DFT results

BaLi₂S₂ (P3̄m1) by r2SCAN+rVV10 -> calculated band gap 3.12 eV
GdGePt (P6̄m2) by DFT (r2SCAN) -> calculated band gap 0.00 eV
Al₅FeGd₃ (C2/m) by DFT (r2SCAN) -> calculated band gap 0.00 eV
Ca₂I₆Mn (R3̄) by r2SCAN+rVV10 -> calculated band gap 3.01 eV
FeO₃Rb₂ (Cmcm) by r2SCAN+U -> calculated band gap 1.06 eV
O₂SY₂ (Pnma) by hybrid DFT (HSE06) -> calculated band gap 3.83 eV [measured: O2SY2 (P-3m1): band gap 4.7 eV]
Ca₃Mg₂P₄Sr (P2₁) by hybrid DFT (HSE06) -> calculated band gap 2.22 eV
CaCuLuS₃ (Cmcm) by DD-r2SCANH with spin-orbit coupling -> calculated band gap 2.50 eV